First-principles data

DFT-PBEsol run on Fr2Na3Cl5 (C2/m) finished: effective mass of electrons = 0.36 m0
DFT-r2SCAN run on Ag1 Au1 F6 (#148) (remark: doubtful: two programs disagree under PBEsol) finished: effective mass of electrons = 1.23 m0